DFT results

DFT (r2SCAN) predicts that a Na interstitial defect (Na$_\text{i}$) in α-quartz SiO$_2$ (total magnetization (μB): 0 for q = +1, 1 for q = 0) (remark: one charge is never the lowest (negative U); this method missed its lab check) has a (+/0) level relative to the valence band maximum of 6.41 eV and a (+/0) level's depth below the conduction band minimum of 0.19 eV.
DFT (r2SCAN) predicts that an O atom (bonded to 2 In and 1 Zn; to 2 In and 2 Zn without the defect; 3.62 Å from the defect) at interstitial H (charge +1; as a hydroxyl; nearest metals Zn at 2.4 Å, Zn at 2.6 Å, In at 2.7 Å, Ga at 3.0 Å and In at 3.0 Å) in amorphous InGaZnO4 (cooled at 270 K/ps) (remark: not checked against measurements; a learned potential made the glass; includes a lasting rearrangement of the glass; without the cell's charged background, about 0.2 eV higher per unit of positive charge; with the core hole its sign may differ) has an initial-state O 1s core-level shift (CLS) from the mean O binding energy in the defect-free film of -0.75 eV and an initial-state O 1s core-level shift (CLS) from the same atom's binding energy in the pristine structure of -0.33 eV.